DFT results

Within DFT (PBEsol), a (10-10) slab of sodium lanthanum telluride (NaLaTe2) [R-3m, No. 166] (5.3 Å film) is found to have an IP of 4.54 eV.